First-principles data

| Crystal | Space group | Case | Theory | Result |
|---|---|---|---|---|
| Ba3B2N4 | P212121 | +0.8% biaxial strain in the (001) plane | PET-MAD-S 1.6+D3(BJ) (machine-learned potential) | E$_{strain}$ 0.627 meV per atom; average in-plane normal stress (+ tensile, − compressive) 0.664 GPa |
| Ta$_5$Ti$_3$C$_4$ | No. 156 | biaxially strained by -3% in the (0001) plane, cell otherwise fixed | DFT (r2SCAN) | mean distance to the closest neighbouring atom 2.255 angstrom; minimum distance from Ta to its nearest neighbors 2.127 angstrom; maximum distance from Ta to its first-shell neighbors 2.984 angstrom |